{"formula": "Ga2BiSbS4", "sg": "P2", "xc": "r2SCAN+rVV10", "remark": "doubtful: it includes the strain energy of another functional's geometry", "formation energy per atom [eV atom⁻¹]": -0.54}
{"formula": "Ti6Ga2P", "sg": "P-62m", "xc": "PET-OMat-S (machine-learned potential)", "remark": "without LO-TO splitting", "highest Γ-point phonon frequency [1/cm]": 428}
{"formula": "NiCoO2", "sg": "R-3m", "case": "+1.2% biaxial strain in the (0001) plane", "xc": "DFT (r2SCAN)", "atomic volume [Å³ per atom]": 9.6}
{"formula": "CsRbPdH4", "sg": "Pmmm", "xc": "LC-ωPBE", "Debye temperature from elastic constants [K]": 178.8}